r2SCAN+rVV10 predicts that C16H10BrNO2 (space group P-1) has a hole mass (at 9° from the normal to the bc plane) of 5.7 m_e, a hole mass (at 18° from b) of 15 m_e and a hole mass (at 18° from the normal to the ab plane) of 40 m_e. r2SCAN+rVV10 predicts that monoclinic C2H9N4O4P (space group Cc, monoclinic) has a hole mass (along b) of 4.3 m_e and a hole mass (along a) of 10 m_e. r2SCAN gives Ac2Mn2S5 (space group C2/m) a hole mass (at 20° from [10−1]) of 0.97 m_e, a hole mass (at 9° from [101]) of 1.9 m_e and a hole mass (along b) of 4.2 m_e. r2SCAN+rVV10 predicts that monoclinic calcium tartrate (space group C2/c, monoclinic) has a hole mass (at 3° from c) of 2.5 m_e, a hole mass (along b) of 7.7 m_e and a hole mass (at 3° from the normal to the bc plane) of 17 m_e. r2SCAN+rVV10 predicts that monoclinic TlNa2RbI4 (space group P2/m, monoclinic) has a hole mass (at 8° from the normal to the ab plane) of 0.62 m_e, a hole mass (along b) of 2.4 m_e and a hole mass (at 8° from a) of 4.6 m_e. r2SCAN+rVV10 gives K3BiPu2Te6 (space group C2/m) a hole mass (at 3° from a) of 1.5 m_e, a hole mass (at 3° from the normal to the ab plane) of 16 m_e and a hole mass (along b) of 38 m_e. r2SCAN predicts that monoclinic Na2AsS3 (space group C2/m, monoclinic) has a hole mass (along b) of 0.82 m_e, a hole mass (at 16° from [101]) of 3.6 m_e and a hole mass (at 9° from [10−1]) of 7.1 m_e. r2SCAN gives K3SmTb2O6 (space group C2/m) a hole mass (along a) of 1.7 m_e, a hole mass (along b) of 1.8 m_e and a hole mass (normal to the ab plane) of 7.4 m_e. r2SCAN+rVV10 gives monoclinic C10H18BaN2O18 (space group C2/m, monoclinic) a hole mass (along c) of 1.4 m_e, a hole mass (along b) of 22 m_e and a hole mass (normal to the bc plane) of 28 m_e. r2SCAN+rVV10 predicts that trigonal Sn2PbRb3Cl9 (space group P-3m1, trigonal) has a hole mass (in the ab plane) of 0.15 m_e and a hole mass (along c) of 0.14 m_e. r2SCAN gives monoclinic InLi5O4 (space group P2/m, monoclinic) a hole mass (at 14° from [101]) of 1.4 m_e, a hole mass (at 12° from [10−1]) of 2.4 m_e and a hole mass (along b) of 3.4 m_e. r2SCAN+rVV10 predicts that Tl2Nb3Br9 (space group C2/m) has a hole mass (along b) of 2.2 m_e, a hole mass (at 5° from a) of 3.9 m_e and a hole mass (at 5° from the normal to the ab plane) of 18 m_e.